crystal & case & theory & remark & result \\
\hline
bare Mo(110) surface & reaction MoO2Cl2 → MoOCl2* + O* at a full inhibitor layer of hexanethiol (bound by HexSH → C6H13* + S* + ½ H2; 2.6 per nm²), 1.54 nm² cell, gas at 10 Pa & transition-state theory on r²SCAN+rVV10 & not checked against measurements; from a constrained structure, not a true saddle; other bonds change too; the inhibitors move aside, over an unknown barrier; with estimated vibrations & log10 of the reverse rate constant in s⁻¹ (400 °C) 12.4; log10 of the forward rate per site in s⁻¹, ignoring the reverse reaction (400 °C) 4.2 \\
gaseous GeCl3(NHtBu)⁺ & doublet, cation of: (tert-butylamino)trichlorogermane & ωB97X-D3(BJ) & the ion is at best metastable & zero-point energy 3.889 eV \\
m-zirconium(IV) oxide & osmium atom occupying a zirconium lattice site (OsZr), net spin 0 μB at charge -2 and 1 μB at charge -3, in a metastable form at charge -2 & HSE06 & a lower electronic state was found; one charge is never the lowest (negative U); the host also self-traps holes; such values missed their lab check & emission width at 0 K (hole capture at charge -3) 0.47 eV \\
Si(100)-(2×1) with H-Si-Si-H surface dimers & reaction Si-H* + HfCp(NMe2)3 → Si-Hf(C5H5)(NMe2)2* + HNMe2 (ligand exchange on a hydrogen-ended surface), 1.18 nm² cell & ωB97M-V//r²SCAN+rVV10 & not checked against measurements & activation barrier (from the adsorbed state) 0.78 eV; transition-state energy (relative to the separated reactants) -0.03 eV; reverse barrier (from the adsorbed products) 0.76 eV; overall barrier (largest rise from any state to a later one, desorption included) 0.78 eV \\
cyclo[C(CH)CHCHCHCH] adsorbed on Ni-terminated δ-Ni2Si(100) (axes b < a < c) & - & r²SCAN+rVV10//rev-vdW-DF2 & the same calculation in rev-vdW-DF2 missed its lab check & formation energy (against CH4(g) and H2(g)) 6.72 eV \\
In-substituted AlN (layered hexagonal, no buckling allowed, 25 cation% In in total, packed plane by plane into adjoining basal planes) & stress-free, Al36In12N48 cell & r²SCAN+rVV10 & not checked against measurements & energy relative to the wurtzite phase 387.1 meV per formula unit \\
an O vacancy holding two H in amorphous InGaZnO4 (cooled at 270 K/ps) & - & HSE06 & a learned potential made the glass; not checked against measurements; the RPA puts such levels lower in energy & standard deviation over sites of the transition level (+2/0) 0.13 eV; standard deviation over sites of the transition level (+2/0, after any downhill hop at each charge) 0.13 eV \\
gas-phase reaction HfCl3(OMe) → HfCl3 + OMe & - & a collision-limit estimate on ωB97M-V//PBE0-D3(BJ) & not checked against measurements & log10 of an upper bound on the high-pressure rate constant in s⁻¹ (200 °C) -37.3; log10 of an upper bound on the high-pressure rate constant in s⁻¹ (300 °C) -27.5; log10 of an upper bound on the high-pressure rate constant in s⁻¹ (400 °C) -20.7 \\